First-principles data

## dissociative attachment (e + Sb(CF3) → CF3⁻ + Sb, gas phase)
B2GP-PLYP-D3(BJ)//ωB97X-D3(BJ) results
remark: not checked against measurements
thermochemical onset at 0 K: 0.33 eV